Computed values

| Crystal | Case | Theory | Lowest Wiberg bond order from Ce to the ligand's alcohol OH | Highest Wiberg bond order from Ce to the ligand's alcohol OH | Smallest WBI between Ce and a coordinated water molecule | max. WBI(Ce–OH2) |
|---|---|---|---|---|---|---|
| triply charged cation [Ce(C2H6O2)(H2O)6]³⁺ in water | distorted square antiprismatic, doublet, ligand bound by 2 alcohol OH, protonated at coordinated alcohol O ×2; ligand, in any protonation state: ethylene glycol | ωB97M-V/SMD//B3LYP-D4 with no outer waters | 0.29 | 0.31 | 0.31 | 0.33 |